Computed values

HSE06 gives a complex of a vacant oxygen site and nitrogen at the oxygen position in monoclinic Ga2O3 (O sites with 4 Ga ligands, mean bond length 2.01 Å, and 3 Ga ligands, mean bond length 1.87 Å, net spin moment 0 μB when the charge is +3 and 1 μB when it is +2) (remark: a lower electronic state was found; the pair isn't bound at some charges; from an extrapolated curve; such barriers missed their lab check, and real ones can be far lower) a classical e⁻ capture barrier (CCD curve crossing, q_initial = +3) of 0.04 eV and an electron capture barrier from Marcus theory (initial charge state +3) of 0.00 eV. HISS gives a complex of a vacant nitrogen site and iron at the gallium position in GaN (μ_tot(q = +3) = 5 μB, μ_tot(q = +2) = 4 μB, q = +3 in a metastable atomic configuration) (remark: such barriers missed their lab check, and real ones can be far lower) a classical h⁺ capture barrier (CCD curve crossing, q_initial = +2) of 0.08 eV and a non-radiative hole-capture barrier by Marcus theory, starting from charge state +2 of 0.08 eV. HSE06 predicts that S on C's site next to interstitial C in 4H-SiC (P63mc) (on the hexagonal site of C, net spin 0 μB at charge 0 and 1 μB at charge -1) (remark: it has rearranged away from the named sites; such barriers missed their lab check, and real ones can be far lower) has a classical e⁻ capture barrier (CCD curve crossing, q_initial = 0) of 0.07 eV. HSE06 gives a complex of substitutional tellurium and substitutional sulfur in Si (total magnetic moment 1 μB for q = +1 and 0 μB for q = 0) (remark: depends on the cell's size; from an extrapolated curve; such barriers missed their lab check, and real ones can be far lower) a classical e⁻ capture barrier (CCD curve crossing, q_initial = +1) of 0.16 eV. HISS predicts that Os on In's site in bixbyite In2O3 (Ia-3) (on the In site with 6 O neighbours at a mean 2.18 Å, net spin 3 μB at charge +2 and 2 μB at charge +1) (remark: such barriers missed their lab check, and real ones can be far lower) has a classical e⁻ capture barrier (CCD curve crossing, q_initial = +2) of 0.01 eV and an electron capture barrier from Marcus theory (initial charge state +2) of 0.01 eV. r²SCAN predicts that a complex of the hydrogen interstitial and magnesium at the silicon position in β-Si3N4 (P6_3/m) (μ_tot(q = 0) = 1 μB, μ_tot(q = -1) = 0 μB, q = -1 in a metastable atomic configuration) (remark: from an extrapolated curve; such barriers missed their lab check, and real ones can be far lower) has a classical h⁺ capture barrier (CCD curve crossing, q_initial = -1) of 0.01 eV and a non-radiative hole-capture barrier by Marcus theory, starting from charge state -1 of 0.02 eV. DD-r2SCAN gives F on O's site next to Ti on Hf's site in monoclinic HfO2 (P21/c) (on the O site with 3 Hf neighbours at a mean 2.08 Å, net spin 0 μB at charge +1 and 1 μB at charge 0, in a metastable form at charge 0) (remark: the host also self-traps holes; such barriers missed their lab check, and real ones can be far lower) a classical h⁺ capture barrier (CCD curve crossing, q_initial = 0) of 1.77 eV and a non-radiative hole-capture barrier by Marcus theory, starting from charge state 0 of 1.39 eV. r²SCAN gives a complex of the hydrogen interstitial and scandium at the hafnium position in HfZrO4 (Pc) (total magnetic moment 0 μB for q = 0 and 1 μB for q = -1) (remark: one charge is never the lowest (negative U); one charge would lose its carrier to a band; the host also self-traps holes; from an extrapolated curve; such barriers missed their lab check, and real ones can be far lower) a classical h⁺ capture barrier (CCD curve crossing, q_initial = -1) of 2.11 eV. HISS predicts that antimony at the lanthanum position in hexagonal La2O3 (total magnetic moment 0 μB for q = 0 and 1 μB for q = -1) (remark: one charge is never the lowest (negative U); the host also self-traps holes; such barriers missed their lab check, and real ones can be far lower) has a classical h⁺ capture barrier (CCD curve crossing, q_initial = -1) of 2.22 eV. HISS predicts that Ni on Al's site in alpha-Al2O3 (R-3c) (net spin 2 μB at charge -1 and 1 μB at charge -2) (remark: the carrier changes its orbital on the way; from an extrapolated curve; such barriers missed their lab check, and real ones can be far lower) has a classical e⁻ capture barrier (CCD curve crossing, q_initial = -1) of 0.02 eV. DD-r2SCAN gives a complex of a vacant indium site and a gallium-on-zinc antisite in InGaZnO4 (P2/m) (ordered cation arrangement, at the In site with 6 O nearest neighbours, mean distance 2.19 Å, net magnetization 1 μB in charge state -1 and 0 μB in charge state -2) (remark: such barriers missed their lab check, and real ones can be far lower) a classical e⁻ capture barrier (CCD curve crossing, q_initial = -1) of 0.12 eV, an electron capture barrier from Marcus theory (initial charge state -1) of 0.16 eV and a non-radiative hole-capture barrier by Marcus theory, starting from charge state -2 of 0.10 eV. DD-r2SCAN predicts that nitrogen at the oxygen position in anatase TiO2 (I4_1/amd) (μ_tot(q = +6) = 1 μB, μ_tot(q = +5) = 0 μB, q = +5 in a metastable atomic configuration) (remark: it has rearranged away from the named sites; one charge is never the lowest (negative U); an unsure charge correction; the host also self-traps holes; from an extrapolated curve; such barriers missed their lab check, and real ones can be far lower) has a classical h⁺ capture barrier (CCD curve crossing, q_initial = +5) of 0.01 eV.